Simulation summary

Task: estimate the r²SCAN result for a neutral mercury monovacancy in K₂HgSnSe₄ (I4̄2m) (32-site supercell, all Δμ = 0 relative to the elemental phases).
Answer: energy of formation 2.65 eV

Task: estimate the LDA result for a neutral uranium monovacancy in CsUZrTe₅ (Pmma) (32-site supercell, all Δμ = 0 relative to the elemental phases) (remark: doubtful: it includes the strain energy of another functional's geometry).
Answer: energy of formation 2.68 eV

Task: estimate the HSE06 result for a neutral copper monovacancy (site 3 of 4) in Au₅Cu₇ (C2/m) (in the copper-rich limit, using a cell of 36 atoms) (remark: doubtful: it includes the strain energy of another functional's geometry).
Answer: energy of formation 0.90 eV

Q: What does LAK give for a neutral boron monovacancy (next to 1 As and 3 P) in B₃P₂As (P3m1) (24-site supercell, all Δμ = 0 relative to the elemental phases) (remark: doubtful: it includes the strain energy of another functional's geometry)?
A: The energy of formation is 3.95 eV.

Q: What does SevenNet-0 (machine-learned potential) give for a neutral In-on-Pd antisite in PdIn6 (P4/mmm) (28-atom cell, Pd-rich)?
A: The energy of formation is 1.69 eV.

Q: What does r²SCAN give for a neutral Cd vacancy (site 2 of 2) in CaCd3O4 (P4/mmm) (32-atom cell, from the pure elements)?
A: The energy of formation is 4.90 eV.

Task: estimate the HSE06 result for a neutral Cl interstitial in MnNiCl6 (P-31m) (24-atom cell, from the pure elements) (remark: doubtful: it includes the strain energy of another functional's geometry).
Answer: energy of formation 1.08 eV

Q: What does r2SCAN+SOC give for a neutral zinc antisite on the cadmium site (site 1 of 2) in Cd₃ZnS₄ (Amm2) (32-site supercell, all Δμ = 0 relative to the elemental phases) (remark: doubtful: it includes the strain energy of another functional's geometry)?
A: The energy of formation is -0.20 eV.

Q: What does HSE06 give for a neutral Al vacancy (next to 4 Al and 10 Mo) in Mo4Al3 (I4/mmm) (35-atom cell, Al-rich) (remark: doubtful: it includes the strain energy of another functional's geometry)?
A: The energy of formation is 3.60 eV.

Task: estimate the mBEEF result for a neutral Zn vacancy (site 1 of 4) in Cd4Zn4Se7Te (Pmm2) (32-atom cell, from the pure elements) (remark: doubtful: it includes the strain energy of another functional's geometry).
Answer: energy of formation 3.46 eV

Task: estimate the r2SCAN+SOC result for a neutral palladium interstitial in HfPd₅Zn (P4/mmm) (28-site supercell, all Δμ = 0 relative to the elemental phases) (remark: doubtful: it includes the strain energy of another functional's geometry).
Answer: energy of formation 0.00 eV

Task: estimate the PBEsol result for a neutral Y vacancy (20-fold site) in Y3Zn2Al7 (R-3m) (48-atom cell, from the pure elements).
Answer: energy of formation 2.84 eV

Task: estimate the MACE-MPA-0 (machine-learned potential) result for a neutral indium antisite on the palladium site in PdNiCuIn₂ (P3m1) (30-site supercell, all Δμ = 0 relative to the elemental phases).
Answer: energy of formation 0.65 eV

Q: What does HSE06 give for a neutral Y vacancy in YAgS2 (C2/m) (32-atom cell, from the pure elements) (remark: doubtful: it includes the strain energy of another functional's geometry)?
A: The energy of formation is 10.17 eV.

Task: estimate the r2SCAN+rVV10 result for neutral hydrogen at an interstitial site in LaCoC (P4₂/mmc) (24-site supercell, all Δμ = 0 relative to the elemental phases).
Answer: energy of formation -0.62 eV

Task: estimate the r²SCAN result for a neutral niobium antisite on the iridium site in NbIrNi₄ (F4̄3m) (24-site supercell, all Δμ = 0 relative to the elemental phases) (remark: doubtful: it includes the strain energy of another functional's geometry).
Answer: energy of formation 0.15 eV

Task: estimate the PBEsol result for a neutral phosphorus antisite on the copper site (next to 10 Cu and 2 P) in Cu₇P (Fm3̄m) (in the copper-rich limit, using a cell of 32 atoms).
Answer: energy of formation 0.51 eV

Task: estimate the PBEsol result for a neutral oxygen monovacancy (next to 4 Sc) in strontium scandate (SrSc₂O₄) (Cmcm) (42-site supercell, all Δμ = 0 relative to the elemental phases).
Answer: energy of formation 6.60 eV

Q: What does r2SCAN+SOC give for a neutral C interstitial in Ba2Au3Si (Pmm2) (24-atom cell, from the pure elements) (remark: doubtful: it includes the strain energy of another functional's geometry)?
A: The energy of formation is 0.51 eV.

Q: What does r²SCAN give for a neutral nitrogen monovacancy in LaPdGaN (P4/nmm) (32-site supercell, all Δμ = 0 relative to the elemental phases)?
A: The energy of formation is 2.50 eV.

Task: estimate the PET-OMAD-S (machine-learned potential) result for a neutral hafnium interstitial in Hf₄GeC₂S (P6̄m2) (32-site supercell, all Δμ = 0 relative to the elemental phases).
Answer: energy of formation 2.37 eV

Q: What does PBEsol give for a neutral Mg-on-Sn antisite in MgYSn2 (I4/mmm) (36-atom cell, from the pure elements) (remark: doubtful)?
A: The energy of formation is 0.62 eV.

Task: estimate the PBEsol result for a neutral gallium monovacancy (next to 10 Al and 2 Ga) in Ga₅Al₇ (C2/m) (in the aluminum-rich limit, using a cell of 36 atoms) (remark: doubtful).
Answer: energy of formation 0.50 eV

Task: estimate the PBEsol result for a neutral mercury monovacancy (next to 4 Te) in HgZn₂SeTe₂ (P3m1) (36-site supercell, all Δμ = 0 relative to the elemental phases).
Answer: energy of formation 1.00 eV

Task: estimate the HSE06 result for a neutral Sc interstitial in Sc2Ni5Cu5 (Pmmm) (24-atom cell, from the pure elements) (remark: doubtful: it includes the strain energy of another functional's geometry).
Answer: energy of formation 0.91 eV

Task: estimate the LDA result for a neutral Ag-on-Au antisite (next to 1 Ag and 7 In) in Au3Ag2In4 (P3m1) (36-atom cell, from the pure elements) (remark: doubtful: it includes the strain energy of another functional's geometry).
Answer: energy of formation 0.65 eV

Task: estimate the SevenNet-l3i5 (machine-learned potential) result for a neutral hafnium monovacancy in ScHf₂Pt₉ (P4/mmm) (24-site supercell, all Δμ = 0 relative to the elemental phases).
Answer: energy of formation 4.95 eV

Task: estimate the N12 result for a neutral Ag-on-Pt antisite (site 3 of 5) in Pt12AgZn3 (P4/mmm) (32-atom cell, from the pure elements).
Answer: energy of formation 0.48 eV

Q: What does BEEF-vdW give for a neutral selenium antisite on the sodium site in NaPoSe₂ (I4₁/amd) (32-site supercell, all Δμ = 0 relative to the elemental phases) (remark: doubtful: it includes the strain energy of another functional's geometry)?
A: The energy of formation is 3.46 eV.

Task: estimate the r²SCAN result for a neutral tellurium interstitial in BeZnTe₂ (P3m1) (36-site supercell, all Δμ = 0 relative to the elemental phases).
Answer: energy of formation 2.86 eV

Task: estimate the HSE06 result for a neutral zinc monovacancy (site 2 of 2) in TiRh₄Zn₂Ga (P4/mmm) (32-site supercell, all Δμ = 0 relative to the elemental phases) (remark: doubtful: it includes the strain energy of another functional's geometry).
Answer: energy of formation 3.00 eV

Task: estimate the PBEsol result for a neutral C interstitial in TiPtSi (Pnma) (24-atom cell, from the pure elements).
Answer: energy of formation 2.03 eV